Calculations on Mg2ZnAs2 (P3m1) with r²SCAN+rVV10 yield a binding energy of a hydrogen-like donor of 5.8 meV, an orbital radius of a hydrogen-like donor of 49.8 Å and a static permittivity that screens a point charge of 24.7.
Calculations on Sn$_{6}$InTe$_{8}$ (R-3) with r²SCAN+rVV10 yield a volume of 34 Å³/atom.